## a free-standing (001) film of 6 cation layers cut from tetragonal (P42/nmc) ZrO2, indexed on a 3.6 × 3.6 × 5.2 Å cell, with 2 × (O replaced by 2 F) on each face per 26 Å² cell
r²SCAN+rVV10 results
remark: not checked against measurements
energy of the uncleaved crystal above the bulk monoclinic phase (space group P21/c): 60.9 meV per cation

## unsupported (001) nanosheet comprising 6 cationic layers of orthorhombic Pca21-Hf$_{0.5}$Zr$_{0.5}$O$_2$, polar axis c, Hf and Zr in alternate planes, with 2 × (O added as a peroxide) on each face per 26 Å² cell, faces named by its polarization as cut
r²SCAN on r²SCAN+rVV10 geometries results
remark: not checked against measurements
energy of the uncleaved crystal above the bulk monoclinic phase (space group P21/c): 55.3 meV per cation

## free-standing (001) slab of tetragonal (P42/nmc) HfO$_2$ with 8 cation layers, indices based on a 3.6 × 3.6 × 5.2 Å unit cell, F substituted for 2 O per 25 Å² on each face, 2 F per O removed
LDA on r²SCAN+rVV10 geometries results
remark: not checked against measurements
energy of the uncleaved crystal above the bulk monoclinic phase (space group P21/c): 114.6 meV per cation